Computed values

Crystal, Space group, Case, Method, Result
Sb2SeTe2, -, "atomically thin sheet, uniaxial strain ε_xx = +1%, x ∥ shortest lattice vector", DFT (PBEsol), avg. NN distance r_NN 2.932 Å; thickness d from the bottommost to the topmost atom 7.199 Å; shortest Sb–neighbor distance in the first coordination shell 2.795 Å; longest Sb bond length in the first coordination shell 3.137 Å; in-plane transverse strain -0.309 %
InGa7PAs7, Cm, "+3% biaxial strain in the (001) plane, other dimensions held", DFT (PBE), avg. NN distance r_NN 2.512 Å; shortest P–neighbor distance in the first coordination shell 2.439 Å; longest P bond length in the first coordination shell 2.511 Å
Zr2N2O, Cc, on the lattice of Ti2N2O, r2SCAN meta-GGA, avg. NN distance r_NN 1.948 Å; mean first-shell distance ⟨R⟩ for the Zr site 2.045 Å
GeSi2O6, C222, "(100) in-plane biaxial strain of +2%, no out-of-plane cell relaxation", DFT (PBEsol), avg. NN distance r_NN 1.653 Å